Calculated properties

Crystal	Case	Functional	Remark	E_f (q = 0) [eV]
an O vacancy in amorphous In-Ga-Zn oxide (In:Ga:Zn = 3:1:2)	mean over sites, Fermi level at the conduction band minimum, against ½O2	HISS	a learned potential made the glass; not checked against measurements; some of its traps are shallow in r2SCAN, and may ionise in a larger cell	3.72